DFT results

Compound; Space group; System; Functional; Remark; Formation energy [eV]
Rb3NaMg4F12; Im-3m, No. 229; neutral H interstitial defect (H_i), relative to the pure elements, supercell of 40 atoms; DFT (PBE); -; 2.70
Zn4S3Se; P3m1; neutral S vacancy (site 2 of 3), 32-atom cell, from the pure elements; PBEsol+D3; doubtful: it includes the strain energy of another functional's geometry; 4.34
YRu2Si2; I4/mmm, No. 139; neutral Si vacancy (V_Si), relative to the pure elements, supercell of 25 atoms; rev-vdW-DF2; doubtful: it includes the strain energy of another functional's geometry; 4.48
Ga-I; -; neutral native Ga interstitial (Ga_i), relative to the pure elements, supercell of 32 atoms; optB88-vdW; doubtful: it includes the strain energy of another functional's geometry; 1.22
PbGe7; P3m1, No. 156; neutral Ge vacancy (V_Ge) (site 3 of 7), 32-atom host supercell, Pb-rich regime; DFT (PBE); doubtful: it includes the strain energy of another functional's geometry; -0.52
TiSnSe4; P-3m1, No. 164; neutral antisite Ti on the Sn sublattice (Ti_Sn), relative to the pure elements, supercell of 24 atoms; PBE+D3(BJ); -; -1.86
W4S7Se; Pm, No. 6; neutral S vacancy (V_S) (site 1 of 7), relative to the pure elements, supercell of 24 atoms; PBE+D3(BJ); -; 3.53
RuNi2AgAl4; P4/mmm, No. 123; neutral antisite Ni on the Ag sublattice (Ni_Ag), relative to the pure elements, supercell of 32 atoms; MACE-MPA-0 (machine-learned potential); -; -1.32
Si4GeC3; Cm, No. 8; neutral Si vacancy (V_Si) (site 1 of 4), relative to the pure elements, supercell of 32 atoms; DFT-LDA; doubtful: it includes the strain energy of another functional's geometry; 0.73
SiC; P63mc; neutral Cu interstitial, under +3.6% of biaxial strain in the (0001) plane, 32-atom cell, Si-rich; PBE+D3; doubtful: it includes the strain energy of another functional's geometry; 5.04
In4PAs3; R3m; neutral In vacancy (site 4 of 4), 32-atom cell, from the pure elements; MACE-MPA-0 (machine-learned potential); -; 2.02
TaNbC2; R-3m; neutral C vacancy, 28-atom cell, from the pure elements; SevenNet-0 (machine-learned potential); -; 0.49
face-centered cubic Au; -; neutral C interstitial defect (C_i), relative to the pure elements, supercell of 27 atoms; DFT (PBE); doubtful: it includes the strain energy of another functional's geometry; 5.02
Sr2ZrRuO6; I4/m, No. 87; neutral O vacancy (V_O) (6-fold site), relative to the pure elements, supercell of 30 atoms; DFT (r2SCAN); -; 5.11
HfTiSSe3; P3m1, No. 156; neutral native Ti interstitial (Ti_i), relative to the pure elements, supercell of 24 atoms; vdW-DF-cx; doubtful: it includes the strain energy of another functional's geometry; -1.61
ZrTi2N3; P2/m, No. 10; neutral Ti vacancy (V_Ti) (site 3 of 3), relative to the pure elements, supercell of 24 atoms; MACE-MPA-0 (machine-learned potential); -; 3.94